Simulation summary

According to r2SCAN, hexagonal Zn₃SiAl [P6₃mc, #186] (remark: doubtful: the k-mesh, or the interpolation on it, may be too coarse) has an average DOS within approximately ±0.2 eV of the Fermi level of 0.238 states/eV per atom.

At the HSE06 level, orthorhombic La₂NiZn [Amm2, #38] ((001) biaxial strain, ε = +3%) shows an average DOS within approximately ±0.2 eV of the Fermi level of 0.755 states/eV per atom, a ⟨vF⟩ of 2.647 10⁵ m/s, an E_strain of 8.539 meV per atom and a mean in-plane stress σ∥ (positive = tensile) of 1.690 GPa.